Computed values

We ran PBEsol on HSE06 geometries on a Br-for-O substitution (BrO) in monoclinic hafnium oxide (charge +2, spin 1/2, on the O site with 3 Hf at a mean 2.08 Å, about C1 symmetry, nucleus: Br with 2 O at 2.34 to 2.55 Å and 4 Hf at 2.52 to 3.00 Å, part of the defect, 2.34 Å from the atom with the most spin) (remark: this charge is never the stable one) and found that its ⁷⁹Br nuclear quadrupole coupling constant (NQCC), eQV_zz/h is 231 MHz and its local spin population from Voronoi analysis is 0.294 electrons.